{"formula": "SnTiPb₂O₆", "sg": "I4mm, tetragonal", "xc": "mBJ", "calculated E_gap [eV]": 3.01}
{"formula": "alpha-quartz SiO2", "sg": "P3221", "xc": "PBE0@PBE", "calculated E_gap [eV]": 8.44, "measured": "band gap 8.9 eV (hexagonal, direct)"}
{"formula": "AlYSe₃", "sg": "R32, rhombohedral", "case": "(0001) in-plane biaxial strain of -3%", "xc": "PBE", "calculated E_gap [eV]": 1.03}
{"formula": "InGaAl2P4", "sg": "Pm", "xc": "HSE06@PBE", "calculated E_gap [eV]": 2.25}
{"formula": "Co₄RuSi₁₀", "sg": "R3̄m, rhombohedral", "case": "uniaxial [0001] strain of -1.5%", "xc": "LAK", "calculated E_gap [eV]": 0.00}
{"formula": "TaCrS₄", "sg": "P6̄m2, hexagonal", "case": "(0001) in-plane biaxial strain of +1.5%", "xc": "r2SCAN", "calculated E_gap [eV]": 0.00}
{"formula": "RbKTe3", "sg": "Cmc21", "xc": "PBEsol", "calculated E_gap [eV]": 0.49}
{"formula": "NbTiSr₂O₆", "sg": "Fm3̄m, cubic", "xc": "RPBE", "calculated E_gap [eV]": 0.00}
{"formula": "Cu₄OS", "sg": "P4̄3m, cubic", "case": "uniaxial [111] strain of +1%", "xc": "GW (G₀W₀@LDA)", "calculated E_gap [eV]": 1.73}
{"formula": "Al₂PtRh", "sg": "C2/m, monoclinic", "case": "at the lattice parameters of RhCuAl₂", "xc": "PBEsol", "calculated E_gap [eV]": 0.00}
{"formula": "Nb₂O₅", "sg": "Pbam, orthorhombic", "case": "uniaxial [010] strain of +1%", "xc": "HSE06", "calculated E_gap [eV]": 4.02, "measured": "unstrained Nb2O5 (phase not stated): band gap 3.4 eV (approximate)"}
{"formula": "InP", "case": "uniaxial [110] strain of +1.5%", "xc": "HSE06@PBE", "calculated E_gap [eV]": 1.15, "measured": "unstrained InP (sphalerite, F-43m): band gap 1.35 eV (at Γ)"}